Q: What does ωB97X-D3(BJ) give for the initial complex formed between RhF6 and HCl in the gas phase before protolytic cleavage to RhClF5 and HF (quartet state)?
A: The H-F internuclear distance for the bond formed in going from reactants to products is 2.35 Å and the H-F Mayer bond order (bond formed by the reaction) is 0.00.

Task: estimate the ωB97X-D3(BJ) result for the initial complex formed between Ti(CH3O)F3 and CH3OH in the gas phase before protolytic cleavage to Ti(CH3O)2F2 and HF (spin multiplicity 1).
Answer: H-F internuclear distance for the bond formed in going from reactants to products 2.47 Å and H-F Mayer bond order (bond formed by the reaction) 0.00

Task: estimate the ωB97X-D3(BJ) result for the initial complex formed between InF3 and H2O2 in the gas phase before protolytic cleavage to In(OOH)F2 and HF (spin multiplicity 1).
Answer: H-F internuclear distance for the bond formed in going from reactants to products 1.75 Å and H-F Mayer bond order (bond formed by the reaction) 0.08

Task: estimate the ωB97X-D3(BJ) result for the TS of the protolysis AlF2I(g) + HI(g) → AlFI2(g) + HF(g) (along the singlet reaction coordinate).
Answer: interatomic distance R(H-F) of the incipient bond 1.30 Å and BO_Mayer(H–F) of the forming bond 0.28